DFT results

BaScAgS$_{2}$Se in Cmcm, No. 63; r²SCAN+D3(BJ)-ATM+SOC; volume: 23.6 Å³/atom
PdPt$_{3}$Ni$_{4}$Ge$_{2}$Si$_{2}$ in I4mm, No. 107; r²SCAN+rVV10; volume: 13.0 Å³/atom